B2GP-PLYP-D3(BJ)//ωB97X-D3(BJ) run on gas-phase dissociation NbCl5(NCMe) → NbCl5 + MeCN, NCMe: acetonitrile (remark: not checked against measurements) finished: dissociation energy at 0 K = 0.82 eV